DFT results

an Al6Ni(0001) slab (R-3) (11.2 Å film) was studied in DFT (LDA) (remark: doubtful), where its near-Fermi-level density of states (DOS, window half-width ≈ 0.2 eV) equals 0.385 states/eV per atom.
The (110) surface of Hf4ZrC5 (I4/m) (15.5 Å film) was studied in DFT-HSE06, where its near-Fermi-level density of states (DOS, window half-width ≈ 0.2 eV) equals 0.088 states/eV per atom.
Within DFT (LDA), a slab cut parallel to the (11-20) plane of Ge4C (about 7 Å thick ({110} on the underlying cubic axes)) is found to have a near-Fermi-level density of states (DOS, window half-width ≈ 0.2 eV) of 0.370 states/eV per atom.
Within r2SCAN+SOC, a Pt2LaMg2(100) slab (I4/mmm) (6.1 Å film) (remark: doubtful) is found to have a near-Fermi-level density of states (DOS, window half-width ≈ 0.2 eV) of 0.310 states/eV per atom.
Co2Sn3 (P63/mmc) was studied in DFT-HSE06, where its near-Fermi-level density of states (DOS, window half-width ≈ 0.2 eV) equals 0.382 states/eV per atom.
Within DFT-HSE06, an Au2ScMg(110) slab (Fm-3m) (7.0 Å film) is found to have a near-Fermi-level density of states (DOS, window half-width ≈ 0.2 eV) of 0.388 states/eV per atom.
Within r2SCAN+SOC, a Ti2HfN2(010) slab (Immm) (8.2 Å film) is found to have a near-Fermi-level density of states (DOS, window half-width ≈ 0.2 eV) of 0.508 states/eV per atom.
a PbCa(110) slab (P4/mmm) (15.1 Å film) was studied in DFT-r2SCAN, where its near-Fermi-level density of states (DOS, window half-width ≈ 0.2 eV) equals 0.513 states/eV per atom.
The (010) surface of MgIn2 (Cm) (5.0 Å film) was studied in DFT-HSE06 (remark: doubtful), where its near-Fermi-level density of states (DOS, window half-width ≈ 0.2 eV) equals 0.287 states/eV per atom.
Z phase (CrTaN) was studied in DFT-HSE06, where its near-Fermi-level density of states (DOS, window half-width ≈ 0.2 eV) equals 0.252 states/eV per atom.
a SnNi2U2(100) slab (P4/mbm) (10.0 Å film) was studied in DFT (LDA), where its near-Fermi-level density of states (DOS, window half-width ≈ 0.2 eV) equals 1.982 states/eV per atom, its spin polarisation near the Fermi level equals 37.08 % and its maximum local spin moment equals 1.059 Bohr magnetons.
The (001) surface of Pd2Al (Pnma) (11.7 Å film) was studied in HSE03, where its near-Fermi-level density of states (DOS, window half-width ≈ 0.2 eV) equals 0.352 states/eV per atom.
Within DFT-PBEsol, the (010) surface of Sc5ZrN6 (C2/m) (4.8 Å film) is found to have a near-Fermi-level density of states (DOS, window half-width ≈ 0.2 eV) of 0.257 states/eV per atom.
Within DFT-PBEsol, an In2Rh(10-10) slab (P-62m) (12.8 Å film) is found to have a near-Fermi-level density of states (DOS, window half-width ≈ 0.2 eV) of 0.486 states/eV per atom.
Within HSEsol, Ga3La (C2/m) is found to have a near-Fermi-level density of states (DOS, window half-width ≈ 0.2 eV) of 0.166 states/eV per atom.
Within DFT (LDA), Ti5Se4 (I4/m) is found to have a near-Fermi-level density of states (DOS, window half-width ≈ 0.2 eV) of 0.761 states/eV per atom.